Computed values

| formula | case | functional | remark | shortest Bi-Mo distance from the solute [Å] | shortest Bi-O distance from the solute [Å] | shortest Bi-Si distance from the solute [Å] | Bader charge of the Bi solute [e] | Voronoi volume of the Bi solute [Å³] |
|---|---|---|---|---|---|---|---|---|
| interfacial Bi in the Mo(110)/SiO₂(0001) coincidence interface (crystalline SiO₂, α-quartz structure, O-terminated) | lowest-energy site, one solute atom per 1.19 nm², 17:6 surface unit cell match, twist angle 4.7°, SiO₂ strain -0.9% and -4.3% | r2SCAN | an idealized interface, with no sites tried inside the SiO2; the partner has distorted | 2.83 | 2.97 | 3.41 | 0.01 | 18.1 |